Computed values

With transition-state theory on r2SCAN+rVV10, we obtain for the reaction Ge-Se + H2 → Ge-H + H-Se of one molecule with one Ge-Se bond in amorphous GeSe2 (at one 2.53 Å bond picked for a low transition state, with the attacked Ge bonded to 3 Se, and the leaving Se to 2 Ge at an angle of 89° to the bond) (remark: not checked against measurements; a learned potential made the glass; no tunnelling or back reaction) a log10 of the prefactor in s⁻¹ (including the zero-point term, 25 °C) of 12.4, a log10 of the prefactor in s⁻¹ (including the zero-point term, 400 °C) of 12.2 and a log10 of the prefactor in s⁻¹ (including the zero-point term, 900 °C) of 12.1.

Calculations on the reaction Ge-Ge + H2S → Ge-SH + H-Ge of one molecule with one Ge-Ge bond in GeSe glass (one bond selected for low TS energy, r = 2.59 Å, CN(attacked Ge) = 3 Se + 1 Ge, CN(leaving Ge) = 2 Se + 2 Ge, angles to the bond at the leaving atom 95°, 100° and 168°) with transition-state theory on r2SCAN+rVV10 (remark: not checked against measurements; a learned potential made the glass; other bonds change too; a higher saddle may lie on the way; no tunnelling or back reaction) yield a log10 of the prefactor in s⁻¹ (including the zero-point term, 25 °C) of 13.8, a log10 of the rate constant in s⁻¹ (once the molecule is beside the bond, 400 °C) of 5.1, a log10 of the rate per bond in s⁻¹ (in equilibrium with the gas at 1 bar, 400 °C) of -3.8, a log10 of the prefactor in s⁻¹ (including the zero-point term, 400 °C) of 12.9, a log10 of the rate constant in s⁻¹ (once the molecule is beside the bond, 900 °C) of 8.2 and a log10 of the rate per bond in s⁻¹ (in equilibrium with the gas at 1 bar, 900 °C) of 0.0.